Computed values

## monoclinic zirconium oxide (#14), As atom occupying an O lattice site, O site surrounded by 3 Zr atoms averaging 2.09 Å away, m_tot(q = +5) = 0 μB, m_tot(q = +4) = 1 μB, q = +4 not in its ground-state configuration
DD-r2SCAN results
remark: it has rearranged away from the named sites; one charge is never the lowest (negative U); the host also self-traps holes; such barriers missed their lab check, and real ones can be far lower
classical barrier for hole capture at charge state +4 (configuration-coordinate diagram): 1.16 eV
ΔEb for h⁺ capture (Marcus), initial charge state +4: 1.32 eV

## bixbyite indium sesquioxide, N-H pair (N_{O}–H_{i}), μ_tot(q = +3) = 1 μB, μ_tot(q = +2) = 0 μB, q = +3 in a metastable atomic configuration
r2SCAN results
remark: it has rearranged away from the named sites; one charge is never the lowest (negative U); the pair isn't bound at some charges; one vibration describes it poorly; one charge would lose its carrier to a band; from an extrapolated curve; such barriers missed their lab check, and real ones can be far lower
classical electron capture barrier at charge +3 from the configuration coordinate diagram: 0.08 eV
Marcus barrier for electron capture in charge state +3: 0.12 eV

## 4H-silicon carbide, C-O pair (C_{i}–O_{i}), total magnetic moment 0 μB for q = +2 and 1 μB for q = +1
DD-r2SCAN results
remark: from an extrapolated curve; such barriers missed their lab check, and real ones can be far lower
classical electron capture barrier at charge +2 from the configuration coordinate diagram: 2.49 eV

## α-quartz germanium oxide (#152), vacant O site, μ_tot(q = +1) = 1 μB, μ_tot(q = 0) = 0 μB, q = +1 in a metastable atomic configuration
HISS results
remark: one charge is never the lowest (negative U); such barriers missed their lab check, and real ones can be far lower
classical electron capture barrier at charge +1 from the configuration coordinate diagram: 1.14 eV
Marcus barrier for electron capture in charge state +1: 1.65 eV
classical barrier for hole capture at charge state 0 (configuration-coordinate diagram): 0.04 eV
ΔEb for h⁺ capture (Marcus), initial charge state 0: 0.00 eV

## c-silicon, Zn-Co pair (Zn_{Si}–Co_{i}), total magnetic moment 0 μB for q = +1 and 1 μB for q = 0
r2SCAN results
remark: the spin is unsure; may be a broken-symmetry spin state; the carrier changes its orbital on the way; one charge would lose its carrier to a band; from an extrapolated curve; such barriers missed their lab check, and real ones can be far lower
classical barrier for hole capture at charge state 0 (configuration-coordinate diagram): 0.04 eV
ΔEb for h⁺ capture (Marcus), initial charge state 0: 0.04 eV

## β-gallia (#12), Hf-vacancy pair (Hf_{Ga}–Va_{Ga}), on Ga bonded to 4 O at 1.84 Å on average and Ga bonded to 4 O at 1.84 Å on average, magnetization 1 μB per cell at charge -1 and 0 μB per cell at charge -2, not the lowest-energy form at charge -2
HSE06 results
remark: it has rearranged away from the named sites; one charge is never the lowest (negative U); the carrier changes its orbital on the way; such barriers missed their lab check, and real ones can be far lower
classical electron capture barrier at charge -1 from the configuration coordinate diagram: 0.09 eV
Marcus barrier for electron capture in charge state -1: 0.12 eV

## monoclinic hafnium dioxide (#14), In-H pair (In_{Hf}–H_{i}), total magnetic moment 1 μB for q = +1 and 0 μB for q = 0
DD-r2SCAN results
remark: the host also self-traps holes; from an extrapolated curve; such barriers missed their lab check, and real ones can be far lower
classical barrier for hole capture at charge state 0 (configuration-coordinate diagram): 0.03 eV
ΔEb for h⁺ capture (Marcus), initial charge state 0: 0.05 eV

## wurtzite gallium(III) nitride (#186), Mn-vacancy pair (Mn_{Ga}–Va_{N}), total magnetic moment 4 μB for q = +3 and 3 μB for q = +2
HISS results
remark: a lower electronic state was found; such barriers missed their lab check, and real ones can be far lower
classical barrier for hole capture at charge state +2 (configuration-coordinate diagram): 0.00 eV
ΔEb for h⁺ capture (Marcus), initial charge state +2: 0.00 eV